Calculated properties

Mg on Zr's site next to N on O's site in monoclinic ZrO2 in P21/c (in its lowest form at each charge) was studied in DFT (r2SCAN) (remark: the supercell may bias an open shell's anisotropy; not checked against measurements), where its lowest principal value of the force dipole tensor at defect charge q = 0 (positive when it dilates the crystal) equals -4.0 eV, its middle principal value of the elastic dipole tensor P$_{ij}$ at q = 0 (positive = expands the crystal) equals 0.5 eV and its highest principal component of the elastic dipole tensor, P$_{max}$ (charge state 0, positive for expansion of the host) equals 5.7 eV.
Within DD-r2SCAN, a gallium substitutional on silicon neighboring a phosphorus substitutional on silicon in 4H-carborundum (lowest formation energy configuration for each q) (remark: not checked against measurements) is found to have a lowest principal value of the force dipole tensor at defect charge q = 0 (positive when it dilates the crystal) of 1.8 eV, a middle principal value of the elastic dipole tensor P$_{ij}$ at q = 0 (positive = expands the crystal) of 2.4 eV and a highest principal component of the elastic dipole tensor, P$_{max}$ (charge state 0, positive for expansion of the host) of 2.7 eV.
B on Be's site next to B on Be's site in wurtzite BeO in P63mc (in its lowest form at each charge) was studied in hybrid DFT (HSE06) (remark: not checked against measurements), where its lowest principal value of the force dipole tensor at defect charge q = 0 (positive when it dilates the crystal) equals -11.0 eV, its middle principal value of the elastic dipole tensor P$_{ij}$ at q = 0 (positive = expands the crystal) equals -0.2 eV and its highest principal component of the elastic dipole tensor, P$_{max}$ (charge state 0, positive for expansion of the host) equals 21.1 eV.
A tantalum substitutional on tin in cassiterite (stannic oxide) (lowest formation energy configuration for each q) was studied in DD-r2SCAN (remark: not checked against measurements), where its lowest principal value of the defect elastic dipole, q = +1, Fermi energy at the valence-band maximum (expansion positive) equals -5.1 eV, its intermediate principal value of the force dipole tensor (elastic dipole, positive for dilation of the crystal) in the +1 charge state, E$_F$ at the valence band top equals -3.5 eV and its P$_{max}$(q = +1, E$_F$ = E$_{VBM}$), largest eigenvalue of the elastic dipole tensor (positive = expansion) equals -0.5 eV.
C on As's site next to C on As's site in CuAu-I ordered InGaAs2 in P-4m2 (an ordered alloy, in its lowest form at each charge) was studied in DFT (r2SCAN) (remark: the pair may not be bound; not checked against measurements), where its lowest principal value of the defect elastic dipole, q = -2, Fermi energy at the valence-band maximum (expansion positive) equals -25.8 eV, its intermediate principal value of the force dipole tensor (elastic dipole, positive for dilation of the crystal) in the -2 charge state, E$_F$ at the valence band top equals -23.5 eV and its P$_{max}$(q = -2, E$_F$ = E$_{VBM}$), largest eigenvalue of the elastic dipole tensor (positive = expansion) equals -19.1 eV.
Interstitial Ga in zinc-blende ZnS in F-43m (in the lowest form on its migration path) was studied in DFT (PBEsol) (remark: a rival form or path lies close; not checked against measurements), where its lowest principal value of the defect elastic dipole, q = +3, Fermi energy at the valence-band maximum (expansion positive) equals 14.5 eV, its intermediate principal value of the force dipole tensor (elastic dipole, positive for dilation of the crystal) in the +3 charge state, E$_F$ at the valence band top equals 14.5 eV and its P$_{max}$(q = +3, E$_F$ = E$_{VBM}$), largest eigenvalue of the elastic dipole tensor (positive = expansion) equals 14.8 eV.
Within DFT (PBEsol), a beryllium substitutional on indium neighboring an indium-site vacancy in zinc-blende indium(III) phosphide (at the global minimum of its migration energy profile) (remark: the pair may not be bound; the same calculation in r2SCAN missed its lab check) is found to have a lowest principal value of the defect elastic dipole, q = -4, Fermi energy at the valence-band maximum (expansion positive) of -20.6 eV, an intermediate principal value of the force dipole tensor (elastic dipole, positive for dilation of the crystal) in the -4 charge state, E$_F$ at the valence band top of -20.0 eV and a P$_{max}$(q = -4, E$_F$ = E$_{VBM}$), largest eigenvalue of the elastic dipole tensor (positive = expansion) of -18.3 eV.
Within DD-r2SCAN, a germanium substitutional on silicon neighboring a magnesium substitutional on silicon in alpha-quartz silicon dioxide (lowest formation energy configuration for each q) (remark: not checked against measurements) is found to have a lowest principal value of the defect elastic dipole, q = -2, Fermi energy at the valence-band maximum (expansion positive) of 0.9 eV, an intermediate principal value of the force dipole tensor (elastic dipole, positive for dilation of the crystal) in the -2 charge state, E$_F$ at the valence band top of 2.9 eV and a P$_{max}$(q = -2, E$_F$ = E$_{VBM}$), largest eigenvalue of the elastic dipole tensor (positive = expansion) of 7.6 eV.
Within DFT (PBEsol), a copper substitutional on tantalum neighboring a tantalum-site vacancy in rock-salt tantalum monocarbide (at the global minimum of its migration energy profile) (remark: a rival form or path lies close; not checked against measurements) is found to have an algebraically smallest eigenvalue of P$_{ij}$, the elastic dipole tensor (positive if the crystal expands) of -9.2 eV, a P$_2$, elastic dipole tensor eigenvalue with P$_1$ ≤ P$_2$ ≤ P$_3$ (positive for expansion) of -6.6 eV and a maximum eigenvalue of the elastic dipole tensor P$_{ij}$ (positive = expansive) of -6.3 eV.
Ga on Mg's site next to Sc on Mg's site in MgO in Fm-3m (in its lowest form at each charge) was studied in DD-r2SCAN (remark: the pair may not be bound; not checked against measurements), where its lowest principal value of the defect elastic dipole, q = +2, Fermi energy at the valence-band maximum (expansion positive) equals 5.8 eV, its intermediate principal value of the force dipole tensor (elastic dipole, positive for dilation of the crystal) in the +2 charge state, E$_F$ at the valence band top equals 6.1 eV and its P$_{max}$(q = +2, E$_F$ = E$_{VBM}$), largest eigenvalue of the elastic dipole tensor (positive = expansion) equals 6.3 eV.
Within hybrid DFT (HSE06), interstitial vanadium in hafnium orthosilicate in No. 141 (at the global minimum of its migration energy profile) (remark: the supercell may bias an open shell's anisotropy; not checked against measurements) is found to have a lowest principal value of the defect elastic dipole, q = +2, Fermi energy at the valence-band maximum (expansion positive) of 8.5 eV, an intermediate principal value of the force dipole tensor (elastic dipole, positive for dilation of the crystal) in the +2 charge state, E$_F$ at the valence band top of 11.0 eV and a P$_{max}$(q = +2, E$_F$ = E$_{VBM}$), largest eigenvalue of the elastic dipole tensor (positive = expansion) of 21.1 eV.
Within hybrid DFT (HSE06), a zinc divacancy in zinc telluride in No. 216 (lowest formation energy configuration for each q) (remark: the pair may not be bound; not checked against measurements) is found to have a lowest principal value of the defect elastic dipole, q = -4, Fermi energy at the valence-band maximum (expansion positive) of -8.3 eV, an intermediate principal value of the force dipole tensor (elastic dipole, positive for dilation of the crystal) in the -4 charge state, E$_F$ at the valence band top of -7.3 eV and a P$_{max}$(q = -4, E$_F$ = E$_{VBM}$), largest eigenvalue of the elastic dipole tensor (positive = expansion) of -7.1 eV.
A fluorine substitutional on oxygen neighboring a scandium substitutional on hafnium in ordered Hf$_{0.5}$Zr$_{0.5}$O$_2$ in No. 7 (atomically ordered alloy, global-minimum geometry for each charge state q) was studied in hybrid DFT (HSE06) (remark: not checked against measurements), where its lowest principal value of the defect elastic dipole, q = -2, Fermi energy at the valence-band maximum (expansion positive) equals -1.1 eV, its intermediate principal value of the force dipole tensor (elastic dipole, positive for dilation of the crystal) in the -2 charge state, E$_F$ at the valence band top equals 12.8 eV and its P$_{max}$(q = -2, E$_F$ = E$_{VBM}$), largest eigenvalue of the elastic dipole tensor (positive = expansion) equals 14.1 eV.
Within DD-r2SCAN, Mg on Hf's site next to S on O's site in monoclinic HfO2 in P21/c (in its lowest form at each charge) (remark: not checked against measurements) is found to have a lowest principal value of the force dipole tensor at defect charge q = 0 (positive when it dilates the crystal) of 1.8 eV, a middle principal value of the elastic dipole tensor P$_{ij}$ at q = 0 (positive = expands the crystal) of 8.6 eV and a highest principal component of the elastic dipole tensor, P$_{max}$ (charge state 0, positive for expansion of the host) of 20.6 eV.
Within DD-r2SCAN, a magnesium substitutional on silicon neighboring a titanium substitutional on silicon in β-trisilicon tetranitride in No. 176 (lowest formation energy configuration for each q) (remark: the supercell may bias an open shell's anisotropy; not checked against measurements) is found to have a lowest principal value of the defect elastic dipole, q = -1, Fermi energy at the valence-band maximum (expansion positive) of 23.5 eV, an intermediate principal value of the force dipole tensor (elastic dipole, positive for dilation of the crystal) in the -1 charge state, E$_F$ at the valence band top of 26.9 eV and a P$_{max}$(q = -1, E$_F$ = E$_{VBM}$), largest eigenvalue of the elastic dipole tensor (positive = expansion) of 33.7 eV.
Within DFT (r2SCAN), Hf on La's site next to Zr on La's site in hexagonal La2O3 in P-3m1 (in its lowest form at each charge) (remark: the supercell may bias an open shell's anisotropy; not checked against measurements) is found to have a lowest principal value of the defect elastic dipole, q = -1, Fermi energy at the valence-band maximum (expansion positive) of -15.8 eV, an intermediate principal value of the force dipole tensor (elastic dipole, positive for dilation of the crystal) in the -1 charge state, E$_F$ at the valence band top of -5.5 eV and a P$_{max}$(q = -1, E$_F$ = E$_{VBM}$), largest eigenvalue of the elastic dipole tensor (positive = expansion) of -4.4 eV.
A titanium substitutional on germanium in α-quartz germanium oxide in No. 152 (lowest formation energy configuration for each q) was studied in DFT (r2SCAN) (remark: not checked against measurements), where its lowest principal value of the force dipole tensor at defect charge q = 0 (positive when it dilates the crystal) equals 1.3 eV, its middle principal value of the elastic dipole tensor P$_{ij}$ at q = 0 (positive = expands the crystal) equals 2.2 eV and its highest principal component of the elastic dipole tensor, P$_{max}$ (charge state 0, positive for expansion of the host) equals 3.8 eV.
Interstitial helium in body-centered cubic tantalum metal (at the global minimum of its migration energy profile) was studied in DFT (PBEsol) (remark: this method missed its lab check), where its algebraically smallest eigenvalue of P$_{ij}$, the elastic dipole tensor (positive if the crystal expands) equals 6.7 eV, its P$_2$, elastic dipole tensor eigenvalue with P$_1$ ≤ P$_2$ ≤ P$_3$ (positive for expansion) equals 6.7 eV and its maximum eigenvalue of the elastic dipole tensor P$_{ij}$ (positive = expansive) equals 8.0 eV.
An iron substitutional on gallium neighboring a germanium substitutional on gallium in wurtzite gallium(III) nitride in No. 186 (lowest formation energy configuration for each q) was studied in hybrid DFT (HSE06) (remark: not checked against measurements), where its lowest principal value of the force dipole tensor at defect charge q = 0 (positive when it dilates the crystal) equals 0.8 eV, its middle principal value of the elastic dipole tensor P$_{ij}$ at q = 0 (positive = expands the crystal) equals 1.7 eV and its highest principal component of the elastic dipole tensor, P$_{max}$ (charge state 0, positive for expansion of the host) equals 3.2 eV.
Within DD-r2SCAN, Ge on C's site next to N on C's site in C in Fd-3m (in its lowest form at each charge) is found to have a lowest principal value of the defect elastic dipole, q = -1, Fermi energy at the valence-band maximum (expansion positive) of 16.3 eV, an intermediate principal value of the force dipole tensor (elastic dipole, positive for dilation of the crystal) in the -1 charge state, E$_F$ at the valence band top of 31.7 eV and a P$_{max}$(q = -1, E$_F$ = E$_{VBM}$), largest eigenvalue of the elastic dipole tensor (positive = expansion) of 65.5 eV.
Interstitial oxygen in calcium difluoride in No. 225 (at the global minimum of its migration energy profile) was studied in DFT (r2SCAN) (remark: a rival form or path lies close; not checked against measurements), where its lowest principal value of the force dipole tensor at defect charge q = 0 (positive when it dilates the crystal) equals 3.1 eV, its middle principal value of the elastic dipole tensor P$_{ij}$ at q = 0 (positive = expands the crystal) equals 5.8 eV and its highest principal component of the elastic dipole tensor, P$_{max}$ (charge state 0, positive for expansion of the host) equals 5.8 eV.
A nitrogen substitutional on oxygen neighboring a lanthanum-site vacancy in rhombohedral lanthanum aluminum oxide in No. 167 (lowest formation energy configuration for each q) was studied in DFT (r2SCAN) (remark: rough, as the host's stress is far from linear; the supercell may bias an open shell's anisotropy; not checked against measurements), where its lowest principal value of the defect elastic dipole, q = +1, Fermi energy at the valence-band maximum (expansion positive) equals -1.9 eV, its intermediate principal value of the force dipole tensor (elastic dipole, positive for dilation of the crystal) in the +1 charge state, E$_F$ at the valence band top equals 4.7 eV and its P$_{max}$(q = +1, E$_F$ = E$_{VBM}$), largest eigenvalue of the elastic dipole tensor (positive = expansion) equals 8.0 eV.
Interstitial Ni in Cu2O in Pn-3m (in the lowest form on its migration path) was studied in DFT (r2SCAN) (remark: a rival form or path lies close; not checked against measurements), where its lowest principal value of the force dipole tensor at defect charge q = 0 (positive when it dilates the crystal) equals -0.7 eV, its middle principal value of the elastic dipole tensor P$_{ij}$ at q = 0 (positive = expands the crystal) equals 1.3 eV and its highest principal component of the elastic dipole tensor, P$_{max}$ (charge state 0, positive for expansion of the host) equals 5.0 eV.
Within DD-r2SCAN, the gallium–vacancy pair in c-elemental silicon (lowest formation energy configuration for each q) is found to have a lowest principal value of the defect elastic dipole, q = +1, Fermi energy at the valence-band maximum (expansion positive) of -2.7 eV, an intermediate principal value of the force dipole tensor (elastic dipole, positive for dilation of the crystal) in the +1 charge state, E$_F$ at the valence band top of -2.7 eV and a P$_{max}$(q = +1, E$_F$ = E$_{VBM}$), largest eigenvalue of the elastic dipole tensor (positive = expansion) of -1.2 eV.
Interstitial palladium in B4 zinc(II) oxide (at the global minimum of its migration energy profile) was studied in hybrid DFT (HSE06) (remark: a rival form or path lies close; not checked against measurements), where its lowest principal value of the force dipole tensor at defect charge q = 0 (positive when it dilates the crystal) equals 14.2 eV, its middle principal value of the elastic dipole tensor P$_{ij}$ at q = 0 (positive = expands the crystal) equals 17.7 eV and its highest principal component of the elastic dipole tensor, P$_{max}$ (charge state 0, positive for expansion of the host) equals 20.3 eV.
Within DFT (PBEsol), interstitial Au in zinc-blende GaP in F-43m (in the lowest form on its migration path) (remark: a rival form or path lies close; not checked against measurements) is found to have a lowest principal value of the defect elastic dipole, q = +1, Fermi energy at the valence-band maximum (expansion positive) of 9.6 eV, an intermediate principal value of the force dipole tensor (elastic dipole, positive for dilation of the crystal) in the +1 charge state, E$_F$ at the valence band top of 10.3 eV and a P$_{max}$(q = +1, E$_F$ = E$_{VBM}$), largest eigenvalue of the elastic dipole tensor (positive = expansion) of 17.2 eV.
Be on Ga's site next to S on O's site in beta-Ga2O3 in C2/m (in its lowest form at each charge) was studied in DFT (r2SCAN) (remark: not checked against measurements), where its lowest principal value of the defect elastic dipole, q = +3, Fermi energy at the valence-band maximum (expansion positive) equals 1.0 eV, its intermediate principal value of the force dipole tensor (elastic dipole, positive for dilation of the crystal) in the +3 charge state, E$_F$ at the valence band top equals 8.9 eV and its P$_{max}$(q = +3, E$_F$ = E$_{VBM}$), largest eigenvalue of the elastic dipole tensor (positive = expansion) equals 27.5 eV.
An yttrium substitutional on aluminum neighboring an yttrium substitutional on aluminum in corundum (aluminium oxide) (lowest formation energy configuration for each q) was studied in DFT (r2SCAN) (remark: not checked against measurements), where its lowest principal value of the force dipole tensor at defect charge q = 0 (positive when it dilates the crystal) equals 25.2 eV, its middle principal value of the elastic dipole tensor P$_{ij}$ at q = 0 (positive = expands the crystal) equals 48.4 eV and its highest principal component of the elastic dipole tensor, P$_{max}$ (charge state 0, positive for expansion of the host) equals 50.5 eV.
Within DFT (r2SCAN), a tellurium-site vacancy neighboring interstitial hydrogen in zinc-blende cadmium(II) telluride in No. 216 (lowest formation energy configuration for each q) (remark: the pair may not be bound; not checked against measurements) is found to have a lowest principal value of the defect elastic dipole, q = +3, Fermi energy at the valence-band maximum (expansion positive) of 14.4 eV, an intermediate principal value of the force dipole tensor (elastic dipole, positive for dilation of the crystal) in the +3 charge state, E$_F$ at the valence band top of 15.7 eV and a P$_{max}$(q = +3, E$_F$ = E$_{VBM}$), largest eigenvalue of the elastic dipole tensor (positive = expansion) of 15.9 eV.
Within DFT (r2SCAN), Ca on Al's site next to O on N's site in wurtzite AlN in P63mc (in its lowest form at each charge) (remark: not checked against measurements) is found to have a lowest principal value of the defect elastic dipole, q = +1, Fermi energy at the valence-band maximum (expansion positive) of 10.5 eV, an intermediate principal value of the force dipole tensor (elastic dipole, positive for dilation of the crystal) in the +1 charge state, E$_F$ at the valence band top of 13.4 eV and a P$_{max}$(q = +1, E$_F$ = E$_{VBM}$), largest eigenvalue of the elastic dipole tensor (positive = expansion) of 16.6 eV.
Within hybrid DFT (HSE06), a hafnium substitutional on indium neighboring interstitial fluorine in bixbyite indium sesquioxide in No. 206 (lowest formation energy configuration for each q) (remark: not checked against measurements) is found to have a lowest principal value of the force dipole tensor at defect charge q = 0 (positive when it dilates the crystal) of 2.0 eV, a middle principal value of the elastic dipole tensor P$_{ij}$ at q = 0 (positive = expands the crystal) of 6.7 eV and a highest principal component of the elastic dipole tensor, P$_{max}$ (charge state 0, positive for expansion of the host) of 7.1 eV.